Computed values

[LDA] Pb3Si5 (space group C222): atomic volume = 20.6 Å³/atom
[PBE] orthorhombic ordered Hf0.75Zr0.25N (space group Cmmm), biaxial ε∥ = -1%, (001) plane: density of electronic states g(E) within roughly 0.2 eV on either side of the Fermi level = 0.312 states/eV per atom, E(ε) − E(0) = 3.966 meV per atom, ⟨σ∥⟩ (tension positive) = -5.356 GPa
[GFN1-xTB (tight binding)] tetragonal ordered Si0.75Sn0.25 (space group P-4m2), biaxially strained by +1.6% in the (001) plane, cell otherwise fixed: lowest zone-center optical phonon frequency (negative if imaginary) = 82.81 cm-1
[MACE-MPA-0 (machine-learned potential)] Sr4AgCuO8 (space group C2/m), -3% biaxial strain in the (001) plane: E(ε) − E(0) = 16.86 meV per atom, ⟨σ∥⟩ (tension positive) = -6.649 GPa
[PBE+U] cubic AgCoF4 (space group P2_13): magnetization M = 0.67 μB/atom
[PBE] Nb3VN4 (space group P-6m2): atomic volume = 10.4 Å³/atom
[WC] ZrCu2Hg (space group Fm-3m): density of electronic states g(E) within roughly 0.2 eV on either side of the Fermi level = 0.332 states/eV per atom, average Fermi velocity = 5.640 10⁵ m/s
[PBEsol] natrite (Na2CO3), under uniaxial strain of +2% in the [001] direction: CBM effective mass = 0.61 m_0
[HSE06@PBE] ZrSnS4, ultrathin sheet: ionization potential = 7.12 eV
[WC] Pb2HfTiO6 (space group R3m): CBM effective mass = 0.93 m_0
[PBEsol] cubic VCoSi (space group F-43m), under uniaxial strain of +3% in the [001] direction (remark: without LO-TO splitting): highest phonon wavenumber at q = 0 (without LO–TO splitting) = 373 cm-1
[PBEsol] tetragonal SrPbTi2O6 (space group P4/mmm), biaxial ε∥ = +2.25%, (001) plane: relative change in the (001) interplanar spacing = -1.446 %
[MACE-MPA-0 (machine-learned potential)] hexagonal MgY2Te4 (space group P-6m2), biaxial ε∥ = +1%, (0001) plane: E(ε) − E(0) = 1.490 meV per atom, ⟨σ∥⟩ (tension positive) = 0.581 GPa
[LDA] cubic Co2FeGa (space group Fm-3m): density of electronic states g(E) within roughly 0.2 eV on either side of the Fermi level = 0.396 states/eV per atom, average Fermi velocity = 4.634 10⁵ m/s, near-EF spin polarization = 13.22 %, largest atomic spin magnetic moment = 2.614 μB
[r2SCAN] hexagonal Na2VCS (space group P-6m2) (remark: doubtful: it includes the strain energy of another functional's geometry): E_form = -0.05 eV atom⁻¹
[WC] PtPdZn2 (space group Pmmm), +1% biaxial strain in the (001) plane: DOS at the Fermi level = 0.198 states/eV per atom, average Fermi velocity = 11.27 10⁵ m/s, E(ε) − E(0) = 2.910 meV per atom, ⟨σ∥⟩ (tension positive) = 3.179 GPa
[HSEsol] orthorhombic Ga3PSb2 (space group Imm2): computed smallest direct gap = 0.834 eV
[PBE] monoclinic ordered In0.75Ga0.25N (space group Cm), biaxial ε∥ = -2.4%, (001) plane: computed bandgap energy = 0.00 eV
[SevenNet-0 (machine-learned potential)] orthorhombic BiAlPAs (space group Pmm2): lowest zone-center optical phonon frequency (negative if imaginary) = 60.47 cm-1
[PET-OMat-S (machine-learned potential)] cubic PbNbO3 (space group Pm-3m): isotropic shear modulus μ (Hill approximation) = 60.61 GPa, E_VRH = 163.1 GPa, C11 = 315.1 GPa, C12 = 106.3 GPa, C44 = 41.42 GPa, isotropic Poisson ratio (VRH) = 0.345
[SCAN] tetragonal ordered Hf0.5Zr0.5O2 (space group P-4m2): CBM effective mass = 0.88 m_0
[LDA] Sc6TeSe5 (space group P3m1) (remark: doubtful: it includes the strain energy of another functional's geometry): E_form = -1.49 eV atom⁻¹
[PBE] orthorhombic Nb2RuIrO8 (space group Cmmm), under uniaxial strain of -1.5% in the [010] direction: density of electronic states g(E) within roughly 0.4 eV on either side of the Fermi level = 0.473 states/eV per atom, near-EF spin polarization = -21.65 %, largest atomic spin magnetic moment = 0.552 μB, E(ε) − E(0) = 3.162 meV per atom, uniaxial stress (tension positive) = -5.750 GPa
[PBE+D3(BJ)] rhombohedral PbSnPSb (space group R3m): hole effective mass (harmonic mean over directions) = 0.261 m_0